Within RPBE + transition-state theory with a kT/h prefactor, an Si2=N• dangling bond near the Si3N4/Si(001) interface (1.6 Å into the amorphous Si3N4 from interface 1, total charge 0, reaction: N-H → bare N + H in a nearby bond) (remark: one path at one site in one model; the bonds that change differ from those named; the products have a lower arrangement; not checked against measurements) is found to have a log10(k_reverse [s⁻¹]) at 125 °C, incl. ZPE of 7.1 and a log10(k_reverse [s⁻¹]) at 400 °C, incl. ZPE of 9.7. Within r2SCAN+rVV10 + transition-state theory with a kT/h prefactor, a Si dangling bond (backed by three Si, a centre of the Pb family) near the interface of Si(001)/SiO2 system (0.9 Å into the Si from interface 1, total charge 0, reaction: Si• + H2 → Si-H + H) (remark: one path at one site in one model; the released atom ends up bonded, not free; the products have a lower arrangement; the same calculation in HSE06 missed its lab check) is found to have a log10(k_reverse [s⁻¹]) at 125 °C, incl. ZPE of 10.8 and a log10(k_reverse [s⁻¹]) at 400 °C, incl. ZPE of 11.9. Within r2SCAN+rVV10 + transition-state theory with a kT/h prefactor, a Si dangling bond (backed by three C) near the interface of nitrided SiO2 on the polar faces of 4H-SiC (0.7 Å into the 4H-SiC from interface 1, the Si face, (0001), of 4H-SiC against nitrided SiO2, total charge 0, reaction: Si-F + H2O → Si-OH + HF) (remark: one path at one site in one model; an end point may not be fully relaxed; not checked against measurements) is found to have a log10(k_reverse [s⁻¹]) at 125 °C, incl. ZPE of -5.1 and a log10(k_reverse [s⁻¹]) at 400 °C, incl. ZPE of 2.5. Within r2SCAN + transition-state theory with a kT/h prefactor, a threefold-coordinated Si atom with one dangling bond and three O neighbours, near the interface between SiO2 and Si0.75Ge0.25(001) strained to the Si lattice (3.6 Å into the amorphous SiO2 from interface 2, total charge 0, reaction: Si• + H2O → Si-OH + H) (remark: one path at one site in one model; the bonds that change differ from those named; the released atom ends up bonded, not free; more than one step, with one saddle converged; not checked against measurements) is found to have a log10(k_reverse [s⁻¹]) at 125 °C, incl. ZPE of -9.3 and a log10(k_reverse [s⁻¹]) at 400 °C, incl. ZPE of 0.0. Within HISS + transition-state theory with a kT/h prefactor, O vacancy close to the GaN(0001)/Al2SiO5 interface (3.0 Å into the amorphous Al2SiO5 from interface 1, the Ga face, (0001), of GaN against Al2SiO5, total charge +1, reaction: H in the O vacancy → the vacancy + H on a nearby anion) (remark: one path at one site in one model; the products have a lower arrangement; not checked against measurements) is found to have a log10(k_reverse [s⁻¹]) at 125 °C, incl. ZPE of 2.4 and a log10(k_reverse [s⁻¹]) at 400 °C, incl. ZPE of 6.9. Within HSE06 + transition-state theory with a kT/h prefactor, oxygen vacancy near the a-Hf0.5Zr0.5O2/a-SiO2 interface (0.3 Å into the amorphous Hf0.5Zr0.5O2 from interface 1, total charge 0, reaction: the O vacancy + H2 → 2 H on its cations) (remark: one path at one site in one model; the H2 is bound to the site; not checked against measurements) is found to have a log10(k_reverse [s⁻¹]) at 125 °C, incl. ZPE of -2.5 and a log10(k_reverse [s⁻¹]) at 400 °C, incl. ZPE of 4.0.